{"formula": "4H-silicon carbide", "case": "complex formed by a B-for-C substitution and an O interstitial defect, lowest formation energy configuration for each q", "xc": "r2SCAN", "remark": "not checked against measurements", "lowest eigenvalue of the elastic dipole tensor in charge state +1, with the Fermi level at the VBM (positive for lattice expansion) [eV]": 6.0, "middle principal elastic dipole moment at charge +1, Fermi level at VBM (sign convention: positive expands the crystal) [eV]": 18.0, "most positive principal value of the elastic dipole tensor for charge state +1, Fermi level pinned at the VBM (positive for an expansive defect) [eV]": 29.0}
{"formula": "one sulfur atom incorporated in MnP-type RhSi at the silicon lattice site 1.4 Å below the (011) surface terminated by silicon", "case": "indexed with b < a < c, S off-site after relaxation", "xc": "RPBE on rescaled rev-vdW-DF2 geometries", "remark": "the same calculation in rev-vdW-DF2 missed its lab check on pure metals; reference state: run without spin, though it may be magnetic", "segregation energy relative to the equivalent site 4.2 Å below the surface (negative if this site is favored) [eV]": -0.62}
{"formula": "amorphous SiO₂ surface with an OH density of 4.1 nm⁻²", "case": "pentakis(dimethylamido)tantalum adsorbed on a full inhibitor layer of (dimethylamino)trimethylsilane (bound by SiMe3(NMe2) + H* → SiC3H9* + C2H7N; 2.8 per nm²), less one molecule per cell,, 1.45 nm² supercell", "xc": "rev-vdW-DF2//r²SCAN+rVV10", "remark": "not checked against measurements; one patch of a glass that a learned potential made; the slab has a lower form", "molecular E_ads, negative for exothermic adsorption [eV]": -0.61}
{"formula": "atomic F adsorbate/Mo(110) system", "xc": "RPBE//rev-vdW-DF2", "remark": "the same calculation in rev-vdW-DF2 missed its lab check", "E_ads (negative if bound) [eV]": -4.61, "energy of formation from HF(g) and H₂(g) [eV]": -0.93}
{"formula": "MoF₄ on Si-terminated Mo₅Si₃(110)", "xc": "r²SCAN+rVV10//rev-vdW-DF2", "remark": "the same calculation in rev-vdW-DF2 missed its lab check on binding energies", "harmonic-oscillator adsorption free energy at 10 Pa, 200 °C [eV]": -1.00, "harmonic-oscillator adsorption free energy at 10 Pa, 300 °C [eV]": -0.70, "harmonic-oscillator adsorption free energy at 10 Pa, 400 °C [eV]": -0.40}
{"formula": "Al dissolved interstitially in a-Si:H with 10% H", "case": "EF at midgap", "xc": "PBEsol on r²SCAN geometries", "remark": "not checked against measurements; a learned potential made the glass; the cell was lower at charge 0, which isn't counted; this method may prefer other sites", "most stable charge state [e]": 1}
{"formula": "cubic strontium titanate", "sg": "Pm-3m", "case": "cubic perovskite structure, in tension along [100], other stresses relaxed", "xc": "r2SCAN", "remark": "in r2SCAN the structure is unstable, or nearly so, even before it's strained", "E_strain at tensile strain ε = 30% [meV atom⁻¹]": 407.1}
{"formula": "a single In adatom on Si(111), with one H on each top Si atom", "xc": "rev-vdW-DF2", "remark": "the same calculation in r2SCAN+rVV10 missed its lab check on metal adatoms; a lower site between the capping atoms may have been missed", "energy change on adsorbing an isolated atom on the surface (negative if bound) [eV]": -0.787}